formula & symmetry & functional & result \\
\hline
PbHgTe2 & C2/m & HSE06 & electronic density of states near the Fermi level (within about 0.2 eV) 0.195 states/eV per atom \\
TaSn2S2Se4 & Cm & vdW-DF3-opt1 & enthalpy of formation -0.56 eV per atom \\